Computed values

1. GaAlS3 (No. 164): G0W0@r²SCAN calculated band gap by G0W0 3.34 eV
2. Sc2Si9C9O4 (No. 156): G0W0@r²SCAN calculated band gap by G0W0 1.99 eV
3. molybdenum dichloride dioxide (No. 36): G0W0@r²SCAN calculated band gap by G0W0 4.10 eV
4. CsMgScSe2S (No. 63): G0W0@r²SCAN calculated band gap by G0W0 3.70 eV
5. CdAu2O4 (No. 88): G0W0@r²SCAN calculated band gap by G0W0 2.88 eV
6. InNbMoO7 (No. 147): G0W0@r²SCAN calculated band gap by G0W0 3.93 eV
7. Cs2NaAlAs2 (Ibam): G0W0@r²SCAN calculated band gap by G0W0 2.52 eV
8. Bi2MoO5Cl2 (No. 13): G0W0@r²SCAN calculated band gap by G0W0 3.98 eV
9. Sr2(CN2)F2 (No. 64): G0W0@r²SCAN calculated band gap by G0W0 6.41 eV
10. BiSc2SbO8 (Cm): G0W0@r²SCAN calculated band gap by G0W0 2.22 eV
11. TlSbO3 (R-3): G0W0@r²SCAN calculated band gap by G0W0 4.05 eV
12. HgBeS2 (I-42d): G0W0@r²SCAN calculated band gap by G0W0 2.82 eV
13. zircon-type holmium arsenate: G0W0@r²SCAN (remark: 4f levels left out) calculated band gap by G0W0 7.23 eV
14. SiC3 (No. 122): G0W0@r²SCAN calculated band gap by G0W0 2.67 eV
15. BeCO3 (P3121): G0W0@r²SCAN calculated band gap by G0W0 10.08 eV
16. KGaTi2O6 (No. 63): G0W0@r²SCAN calculated band gap by G0W0 5.51 eV